We ran r2SCAN meta-GGA on TmMnO3 (P63cm) (remark: 4f moments left out) and found that its net moment per magnetic atom with spins free to turn is 0.00 μB and its magnetisation with spins free to turn is 0.00 T.